crystal, space group, case, functional, result
intermetallic NbW (010), Cmmm, -, "BEEF-vdW, on RPBE's structures", E_ads(O) from BEEF-vdW -2.09 eV; E_ads(N) from BEEF-vdW -2.01 eV; nitrogen adsorption energy minus oxygen adsorption energy with the BEEF-vdW functional 0.08 eV
CdI2-type TiTe2 (0001), -, -, "BEEF-vdW, on RPBE's structures", E_ads(O) from BEEF-vdW 0.22 eV; E_ads of OOH (BEEF-vdW) 4.53 eV; ΔE_O* − ΔE_OOH* (BEEF-vdW) -4.31 eV
Mn6AlSi (manganese aluminum silicide), P4/mmm, (100) facet, "BEEF-vdW, on RPBE's structures", E_ads(O) from BEEF-vdW -1.91 eV
intermetallic LiIrSn4 (001), I4/mcm, slab: large, "BEEF-vdW, on RPBE's structures", E_ads(O) from BEEF-vdW 0.234 eV